Simulation summary

We ran hybrid DFT (HSE06) on monoclinic Cd10S2Te3Se5 (Pm) (remark: doubtful: it includes the strain energy of another functional's geometry) and found that its alloy formation enthalpy from the Cm parent compounds Cd5STe4 and Cd5SSe4 is 8.597 meV atom⁻¹.